interstitial C at the asymmetric 31° grain boundary (-5 -3 4)/(-3 2 1) in θ-CuAl2, site ranked 13 of 95 from the most stable by a learned potential, 0.91 solute atoms per nm²
functional: r2SCAN
remark: not checked against measurements
solute segregation energy with respect to its preferred site in bulk CuAl<sub>2</sub> (negative = favourable): 0.04 eV